Simulation summary

At the r2SCAN+rVV10 level, the etch step (*Si)3Si• + Br2(g) → (*Si)3SiBr + Br(g) (the dangling bond taking Br from Br2) on Si(111), with one H on each top Si atom (1.15 nm² cell) (remark: without the halogen atom's spin-orbit coupling) shows a zero-point correction to the reaction energy (from the separated reactants to the separated products) of 0.01 eV.